Task: estimate the DFT (r2SCAN) result for the (101) surface of Zn2GeSiP4 (I-4) (Zn termination above P and Ge, from the bulk band edges).
Answer: EA 3.53 eV

Task: estimate the hybrid DFT (HSE06) result for the (001) surface of FeCa4N4 (Ibca) (N termination above 2 Ca, from the bulk band edges).
Answer: EA 2.58 eV

Task: estimate the r2SCAN+U+rVV10 result for the (100) surface of Cs2MnBr4 (Pnma) (ending in Cs over Br and Cs, from the bulk band edges).
Answer: EA 1.08 eV

Task: estimate the hybrid DFT (HSE06) result for the (01-12) surface of rhombohedral yttrium oxyfluoride (OF termination above Y, from the bulk band edges).
Answer: EA 0.92 eV

Task: estimate the r2SCAN+U result for the (110) surface of double perovskite MoNiBa2O6 (2 O termination above Ba2NiMoO2, from the bulk band edges).
Answer: EA 3.54 eV

Q: What does DFT (r2SCAN) give for the (001) surface of wadsleyite (magnesium orthosilicate) (half a layer of Mg4O4 termination above 2 O, from the bulk band edges)?
A: The EA is 1.75 eV.

Task: estimate the DFT (r2SCAN) result for the (10-14) surface of smithsonite (zinc carbonate) (O termination above ZnCO, from the bulk band edges).
Answer: EA 2.93 eV

Task: estimate the hybrid DFT (HSE06) result for the (0001) surface of α-ferric oxide (Fe termination above 3 O, from the bulk band edges).
Answer: EA 2.59 eV
As measured, Fe2O3 (α, R-3c) has an electron affinity of 4.5 eV.

Task: estimate the DFT (r2SCAN) result for the (110) surface of titanite-type CaSi2O5 (C2/c) (ending in O over CaSi, from the bulk band edges).
Answer: EA 2.04 eV

Task: estimate the hybrid DFT (HSE06) result for the (001) surface of SnSrO2 (Pmmn) (Sn termination above 2 O, from the bulk band edges).
Answer: EA 3.96 eV

Q: What does r2SCAN+U give for the (130) surface of V2CaO4 (C2221) (CaO termination above 2 O, from the bulk band edges)?
A: The EA is 1.90 eV.

Task: estimate the hybrid DFT (HSE06) result for the (100) surface of InGeS3 (C2/m) (S termination above S and InGe, from the bulk band edges).
Answer: EA 4.65 eV

Q: What does r2SCAN+rVV10 give for the (001) surface of GdBa2Cl7 (P21/c) (Cl termination above Ba, Cl and Cl, from the bulk band edges)?
A: The EA is 3.09 eV.

Task: estimate the r2SCAN+rVV10 result for the (111) surface of PbTe2 (Pa-3) (half a layer of Pb termination above Te, from the bulk band edges).
Answer: EA 3.24 eV

Q: What does r2SCAN+rVV10 give for the (101) surface of L-antimony(III) oxyfluoride (F termination above Sb, from the bulk band edges)?
A: The EA is 2.16 eV.

Q: What does hybrid DFT (HSE06) give for the (01-1) surface of Mn3NbP4O16 (P1) (half a layer of O termination above P and O, from the bulk band edges)?
A: The EA is 6.51 eV.

Task: estimate the DFT (r2SCAN) result for the (312) surface of Co5V4Sb5 (I-4) (V4Co3Sb4 termination above CoSb, from the bulk band edges).
Answer: EA 3.93 eV

Task: estimate the r2SCAN+rVV10 result for the (100) surface of MnY2Se4 (Fd-3m) (half a layer of Mn termination above Y2Se4, from the bulk band edges).
Answer: EA 4.11 eV

Q: What does DFT (r2SCAN) give for the (001) surface of MnBi4S7 (C2/m) (S termination above Bi, from the bulk band edges)?
A: The EA is 3.81 eV.

Task: estimate the DFT (r2SCAN) result for the (001) surface of Zr3PtSr4O12 (P-1) (2 O termination above 2 Zr, from the bulk band edges).
Answer: EA 2.87 eV

Task: estimate the r2SCAN+rVV10 result for the (110) surface of PbPo (Fm-3m) (ending in PbPo over PbPo, from the bulk band edges).
Answer: EA 4.02 eV

Task: estimate the DFT (r2SCAN) result for the (110) surface of stannite Cu2MnSnSe4 (I-42m) (ending in MnSnSe2 over Cu2Se2, from the bulk band edges).
Answer: EA 5.12 eV

Q: What does DFT (r2SCAN) give for the (100) surface of GaCaLiN2 (P21/c) (LiGa termination above N, from the bulk band edges)?
A: The EA is 0.98 eV.

Task: estimate the DFT (r2SCAN) result for the (110) surface of chalcopyrite zinc germanium nitride (N termination above ZnGe, from the bulk band edges).
Answer: EA 4.14 eV